1. orthorhombic La₃AsO₆ (#36): r2SCAN shifted to the HSE06 gap photon energy hν at the 1 per micron onset of direct absorption 4.45 eV, theoretical absorption threshold measured from the band-gap energy 0.03 eV, photon energy hν at the 10 per micron onset of direct absorption 4.55 eV, direct absorption coefficient at 589 nm 0.00 per μm, limiting efficiency of a 0.5-micrometre-thick solar cell based on the direct absorption spectrum 0.0 %
2. tetragonal Ni₅Zn₄ (#139): r2SCAN elastic stiffness C11 275 GPa, elastic stiffness C12 69.9 GPa, elastic stiffness C13 133 GPa, elastic stiffness C33 225 GPa, elastic stiffness C44 102 GPa, elastic stiffness C66 27.0 GPa
3. tetragonal ordered Ta₀.₅Nb₂.₅Rh (#115): r2SCAN (remark: metallic, and in good metals electrons carry most of the heat) bulk modulus divided by modulus of rigidity 2.21, compressional wave velocity 5.80 km s⁻¹, transverse sound velocity 3.08 km s⁻¹, average acoustic velocity 3.45 km s⁻¹, Debye temperature θ_D 399 K, κ_L,min 1.0 W/(m·K)
4. monoclinic Rb₃AcU₂Te₆ (#12): r2SCAN+rVV10 hole mass along the a-axis 6.2 m0, hole effective mass along the b axis 6.4 m0